Calculated properties

According to DFT-PBEsol, orthorhombic BeHg2Te3 (100) (Cmc2_1) (13.1 Å slab) has a theoretical energy band gap of 1.10 eV.
At the DFT-HSE06 level, tetragonal MgCd4S5 (100) (I-4m2) (4.1 Å slab) shows a theoretical energy band gap of 3.21 eV.
According to HSEsol, tetragonal MnAu4Ag (101) (P4/mmm) (9.4 Å slab) (remark: not the ground state) has a theoretical energy band gap of 0.00 eV.
According to DFT-PBEsol, tetragonal AgCu4 (001) (P4/nmm) (17.1 Å slab) has a theoretical energy band gap of 0.00 eV.
At the DFT-HSE06 level, a (001)-oriented surface of tetragonal indium arsenide (InAs) (P4_2/mnm) (6.5 Å slab) shows a theoretical energy band gap of 0.78 eV. In experiments on bulk InAs (cubic, F-43m), the band gap is 0.36 eV (300 K).
According to HSEsol, Hf3NiGe2 (Pnma) has a theoretical energy band gap of 0.00 eV.
At the HSE12s level, monoclinic WTaAs3 (100) (C2/m) (22.1 Å slab) shows a theoretical energy band gap of 0.00 eV.
At the DFT-HSE06 level, hexagonal Ni6CoPt (P-6m2) (remark: doubtful: the cell isn't fully relaxed) shows a theoretical energy band gap of 0.00 eV.
At the HSEsol level, trigonal NbTi2C3 (P-3m1) shows a theoretical energy band gap of 0.00 eV.
At the DFT-HSE06 level, hexagonal Ag3In (P6_3/mmc) shows a theoretical energy band gap of 0.00 eV.
At the MVS level, tetragonal NbMo2 (110) (I4/mmm) (13.4 Å slab) shows a theoretical energy band gap of 0.00 eV.
At the DFT-HSE06 level, cubic TiAu2Al (110) (Fm-3m) (11.3 Å slab) shows a theoretical energy band gap of 0.00 eV.
According to DFT-PBEsol, trigonal Mn2Ga2Sn (0001) (P-3m1) (9.9 Å slab) has a theoretical energy band gap of 0.00 eV.
According to optPBE-vdW, tetragonal Mn2Ni12InGa (I4/mmm) has a theoretical energy band gap of 0.00 eV.
According to DFT-HSE06, the (110) surface of Hf5Ru4Ni (P4/mmm) (6.8 Å film) has a theoretical energy band gap of 0.00 eV.
At the DFT-PBEsol level, the (110) surface of Nb4RhPt3 (P4/mmm) (3.9 Å film) shows a theoretical energy band gap of 0.00 eV.
At the DFT-r2SCAN level, monoclinic Ti6CoCu5 (001) (C2/m) (12.6 Å slab) shows a theoretical energy band gap of 0.00 eV.
According to DFT-r2SCAN, orthorhombic ScTi2N2 (100) (Immm) (9.3 Å slab) has a theoretical energy band gap of 0.00 eV.
At the vdW-DF2 level, monoclinic AuTe2Cl (010) (Cm) (8.0 Å slab) shows a theoretical energy band gap of 0.20 eV.
At the HISS level, tetragonal calcium squarate (CaC4O4) (I4_1/amd) shows a theoretical energy band gap of 6.31 eV.
At the DFT-PBEsol level, monoclinic Pb3Sn2S5 (100) (C2/m) (10.6 Å slab) (remark: doubtful: the gap is so narrow that the bands may be crossed or inverted) shows a theoretical energy band gap of 0.14 eV.
At the HISS level, a sheet of Ge2ZrF8 (C2/m) (3 layers) shows a theoretical energy band gap of 6.43 eV.
At the r2SCAN+rVV10 level, monoclinic AuCu2NiSn2 (100) (C2/m) (19.5 Å slab) shows a theoretical energy band gap of 0.00 eV.
At the HSE12s level, the (100) surface of HfPtPd2 (I4/mmm) (9.9 Å film) shows a theoretical energy band gap of 0.00 eV.